First-principles data

crystal; system; functional; remark; result
individual Cr atom on the (100) surface of Rh; -; PBEsol; "the same calculation in r2SCAN+rVV10 missed its lab check on metal adatoms; functionals disagree on its spin"; adatom binding energy relative to the free atom (negative = bound) -4.146 eV
hydrogen interstitial defect in amorphous In-Ga-Zn oxide of metal composition In:Ga:Zn = 5:1:6; mean over samples; HSE06 (relaxed in HSE06) + transition-state theory with r²SCAN prefactors; "a learned potential made the glass; the activation energy is too high, to judge by measurements"; log10 of the defect diffusion coefficient in cm²/s at 100 °C, with the Fermi level at the CBM and trapping at charge -1 -15.5